First-principles data

Compound; Symmetry; Functional; Result
Bi2LiPd; No. 164; the Boltzmann equation for a metal (on r²SCAN's electron-phonon coupling, with PBEsol's spin-orbit correction); "electron λ_mfp (300 K, r2SCAN, any SOC correction applied) 8.2 nm; intrinsic (phonon-limited) resistivity ρ_e-ph at T = 300 K (r²SCAN plus SOC correction, if any) 23.51 μΩ·cm; r2SCAN resistivity of a square wire of width 8 nm at 300 K, including any spin-orbit correction 33.9 μΩ·cm; Drude relaxation time at 300 K 9.6 fs; resistivity anisotropy ρ_max/ρ_min (r2SCAN, with any spin-orbit correction) 2.42; phonon-limited resistivity at 300 K along the most conductive direction (r2SCAN, with any spin-orbit correction) 18.92 μΩ·cm"
GaSnSr; No. 194; the Boltzmann equation for a metal (on r²SCAN's electron-phonon coupling, with PBEsol's spin-orbit correction); "electron λ_mfp (300 K, r2SCAN, any SOC correction applied) 12.0 nm; intrinsic (phonon-limited) resistivity ρ_e-ph at T = 300 K (r²SCAN plus SOC correction, if any) 73.23 μΩ·cm; r2SCAN resistivity of a square wire of width 8 nm at 300 K, including any spin-orbit correction 85.2 μΩ·cm; Drude momentum relaxation time of electrons at 300 K in r2SCAN, with any spin-orbit coupling correction included 18.7 fs; resistivity anisotropy ρ_max/ρ_min (r2SCAN, with any spin-orbit correction) 2.11; phonon-limited resistivity at 300 K along the most conductive direction (r2SCAN, with any spin-orbit correction) 47.60 μΩ·cm"